Computed values

B-doped 3C-SiC (F-43m) with 6.25% of the C sites substituted (3.0×10²¹ cm⁻³), periodically repeated neutral dopants, lattice constants fixed at the undoped r2SCAN values, no SOC by LAK on r2SCAN geometries (remark: not checked against measurements) => fraction of spectral weight remaining in the unfolded band at the Fermi surface (FS) 57 %, B contribution to the band at the Fermi level 18 %, contribution of the replaced host atom to the band at the Fermi surface before doping 4.5 %
SiGe (F-43m) at 6.25% In occupancy of the Si site (1.5×10²¹ In atoms per cm³), neutral dopants arranged periodically in an ordered alloy, fixed undoped r2SCAN cell, without spin-orbit interaction by HSE06 on r2SCAN geometries (remark: not checked against measurements) => fraction of spectral weight remaining in the unfolded band at the Fermi surface (FS) 68 %, In contribution to the band at the Fermi level 9.5 %, contribution of the replaced host atom to the band at the Fermi surface before doping 2.5 %
hexagonal SiC (4H, P6₃mc) with 3.0×10²¹ Al atoms/cm³ occupying 6.25% of the Si positions, charge-neutral periodic doping, hexagonal site bonded to 4 carbon atoms, cell fixed to the undoped r2SCAN lattice, dopant site symmetry 3m, no spin-orbit interaction by TASK on r2SCAN geometries (remark: not checked against measurements; another form is close in energy, and other methods may prefer it) => fraction of spectral weight remaining in the unfolded band at the Fermi surface (FS) 68 %, Al contribution to the band at the Fermi level 6.8 %, contribution of the replaced host atom to the band at the Fermi surface before doping 1.7 %
Si3Ge (P-4m2) with In on 1.56% of the Ge sites (1.9×10²⁰ cm⁻³), ordered alloy, periodic array of neutral dopants, at the undoped r2SCAN lattice, no spin-orbit coupling by r2SCAN (remark: not checked against measurements) => fraction of spectral weight remaining in the unfolded band at the Fermi surface (FS) 67 %, In contribution to the band at the Fermi level 5.1 %, contribution of the replaced host atom to the band at the Fermi surface before doping 0.6 %
niobium-doped In2O3 (Ia-3) containing 9.5×10²⁰ cm⁻³ of substitutional Nb_In (3.12% of that sublattice), periodic neutral impurity centers of point group 2, first coordination shell of 6 O, pristine r2SCAN lattice vectors, non-SOC calculation by r2SCAN (remark: not checked against measurements; another form is close in energy, and other methods may prefer it) => fraction of spectral weight remaining in the unfolded band at the Fermi surface (FS) 69 %, Nb contribution to the band at the Fermi level 15 %, contribution of the replaced host atom to the band at the Fermi surface before doping 1.7 %
bismuth-doped 3C-SiC (F-43m) with [Bi_C] = 4.5×10²⁰ cm⁻³ (0.926% of that sublattice), periodically repeated neutral dopants, lattice constants fixed at the undoped r2SCAN values, no SOC by TASK on r2SCAN geometries (remark: not checked against measurements) => fraction of spectral weight remaining in the unfolded band at the Fermi surface (FS) 68 %, Bi contribution to the band at the Fermi level 3.2 %, contribution of the replaced host atom to the band at the Fermi surface before doping 0.3 %
Bi-doped 3C-SiC (F-43m) with 3.12% of the C sites substituted (1.5×10²¹ cm⁻³), periodically repeated neutral dopants, lattice constants fixed at the undoped r2SCAN values, no SOC by TASK on r2SCAN geometries (remark: not checked against measurements) => fraction of spectral weight remaining in the unfolded band at the Fermi surface (FS) 66 %, Bi contribution to the band at the Fermi level 6.0 %, contribution of the replaced host atom to the band at the Fermi surface before doping 0.9 %
Si (Fd-3m) with Bi on 1.56% of the Si sites (7.7×10²⁰ cm⁻³), periodic array of neutral dopants, at the undoped r2SCAN lattice, no spin-orbit coupling by TASK on r2SCAN geometries (remark: not checked against measurements) => fraction of spectral weight remaining in the unfolded band at the Fermi surface (FS) 65 %, Bi contribution to the band at the Fermi level 8.4 %, contribution of the replaced host atom to the band at the Fermi surface before doping 1.6 %